First-principles data

With LDA on r²SCAN+rVV10 geometries, we obtain for an unsupported 2-cation-layer (111) slab cleaved from ferroelectric o-Hf$_{0.5}$Zr$_{0.5}$O$_{2}$ (Pca21) (polar axis along c, alternating Hf and Zr planes, 1 OH⁻ adsorbed on the positive surface and 1 H⁺ on the negative surface per 45 Å² cell) (remark: not checked against measurements) a surface formation energy (mean of both faces, relative to the crystal and free H2O at 0 K) of 1.14 J/m2, a total energy referenced to the bulk monoclinic (P21/c) crystal and isolated H$_{2}$O molecules at T = 0 K of 846.8 meV per cation, a parent-crystal ΔE vs. bulk monoclinic (P21/c) of 43.3 meV per cation and a H$_{2}$O adsorption energy per pair of charges placed on the faces, relative to the clean slab (negative if exothermic) of -1.925 eV.
With HSE06 on r²SCAN+rVV10 geometries, we obtain for an unsupported 7-cation-layer (110) slab cleaved from ferroelectric o-ZrO$_{2}$ (Pca21) (polar c axis, bare surfaces) (remark: not checked against measurements) a surface formation energy (mean of both faces) of 1.61 J/m2, a relative energy with the bulk monoclinic (P21/c) phase set to zero of 596.0 meV per cation, a parent-crystal ΔE vs. bulk monoclinic (P21/c) of 62.7 meV per cation and a magnitude of the vacuum potential step across the slab of 0.15 eV.
With one-shot HSE06 on r²SCAN+rVV10 orbitals and geometries, we obtain for an unsupported 5-cation-layer (111) slab cleaved from ferroelectric o-HfO$_{2}$ (Pca21) (polar axis [001], adsorbates: Cl⁻ (positive face) and H⁺ (negative face), 1 each per 45 Å²) (remark: not checked against measurements) a surface formation energy (mean of both faces, relative to the crystal and free HCl at 0 K) of 0.91 J/m2, a total energy referenced to the bulk monoclinic (P21/c) crystal and isolated HCl molecules at T = 0 K of 328.0 meV per cation, a parent-crystal ΔE vs. bulk monoclinic (P21/c) of 71.9 meV per cation and a HCl adsorption energy per pair of charges placed on the faces, relative to the clean slab (negative if exothermic) of -2.484 eV.